ωB97M-V//PBE0-D3(BJ) predicts that the gas-phase reaction Zn(C5Me5)2 → Zn(C5Me5) + C5Me5 (remark: not checked against measurements) has a ΔG (700 K, 1 bar) of 100 kJ mol⁻¹.